## Si(001)-(2×1) slab with the remaining surface sites passivated by hydrogen, band of the antisymmetric Si-H stretch of SiH3 bonded to Ge (2 modes per cell) at the reacting site after the step SiH3Cl(g) → SiH3* + Cl* (at the two atoms of one dimer (bare Ge and bare Ge)), 2.4 nm² supercell
GGA-PBEsol results
remark: not checked against measurements; the product may have lower forms; rough, from few k-points
integrated IR absorption intensity per cell, summed over both in-plane polarisations: 120 km/mol

## α-cristobalite SiO2(101) surface with 4.9 single silanol groups per nm², band of the antisymmetric Si-O stretch of O bonded to two Si (one mode per cell) at the reacting site after the step O-H* + SiPh(OMe)3 → O-SiPh(OMe)2* + MeOH, 1.6 nm² supercell
GGA-PBEsol results
remark: not checked against measurements; the product may have lower forms
IIR per cell (E ⊥ surface): 260 km/mol